compound; symmetry; system; functional; result
rhombohedral hafnium hydride (Hf4H3); R-3m; -; DFT-r2SCAN; theoretical bandgap energy 0.00 eV
Sr2GaNbO6; R-3m; -; r2SCAN+rVV10; magnetic moment per atom 0.00 Bohr magnetons per atom
orthorhombic rubidium strontium arsenide (RbSrAs); Pnma; temperature: 300; Boltzmann equation in PET-MAD, on a structure that the potential relaxed and DFT didn't; "isotropic average of the lattice thermal conductivity κ_l at 300 K from MLP-based BTE calculations 1.38 W/mK; κ_ph at 300 K along the most thermally conductive direction, from the BTE using a machine learning potential (MLP) 1.74 W/mK; MLIP-BTE phonon thermal conductivity at 300 K, minimised over all directions 1.07 W/mK; ratio of maximum to minimum directional lattice thermal conductivity at 300 K from the Boltzmann transport equation with a machine learning interatomic potential 1.63; direction-averaged LTC in the isotopically pure limit at 300 K (MLP-based phonon BTE) 1.39 W/mK; average phonon linewidth as a percentage of frequency at 300 K from a BTE calculation with a machine learning potential (MLP) 2.0 %"
tetragonal sodium manganese iron arsenide (NaMnFeAs2); I-4m2; -; DFT-r2SCAN; magnetic moment per atom 0.01 Bohr magnetons per atom